RuZn3 (space group I4/mmm); r2SCAN; formation energy -0.17 eV/atom